Computed values

Within SevenNet-0 (machine-learned potential), Ba₃OS₂ [P-3m1] (remark: without LO-TO splitting) is found to have a highest-frequency Γ mode without LO–TO splitting of 273 cm-1.
Within PBEsol, Ti₆Ga₂BC [C2/m] is found to have an isotropic aggregate VP of 7.279 km s⁻¹, a S-wave velocity of the polycrystalline material of 4.346 km s⁻¹ and a Debye temperature from elastic constants of 592.9 K.
BaCu₂InSn [I-4m2] was studied in PET-MAD-S 1.6 (machine-learned potential), where its cell volume per atom equals 23.5 Å³ per atom.
hcp Hf [P63/mmc] (+0.5% biaxial strain in the (10-10) plane) was studied in PBEsol, where its lowest zone-center optical phonon frequency (negative if imaginary) equals 78.19 cm-1, its electron-phonon coupling parameter equals 0.412 and its mean free path le of conduction electrons at 300 K equals 4.986 nm. Experimentally, unstrained Hf (P63/mmc) has an electron–phonon coupling constant of 0.34 (by McMillan's formula, from Tc and Debye temperature, mu* = 0.13).